a-In–Ga–Zn–O with cation ratio In:Ga:Zn = 2:1:1, O atom (bonded to 2 In, 1 Ga and 1 Zn; 3.99 Å from the defect) at interstitial H (charge -1; as H on metal; nearest metals In at 1.8 Å, Ga at 1.9 Å, Ga at 2.7 Å, Ga at 3.2 Å and In at 3.2 Å) | LAK on r2SCAN geometries (remark: such values missed their lab check; a learned potential made the glass; the structure isn't a minimum in HSE06; usually not the lowest form at this charge; includes a lasting rearrangement of the glass) | ¹⁷O quadrupole coupling C_Q (eQV_zz/h): 2.59 MHz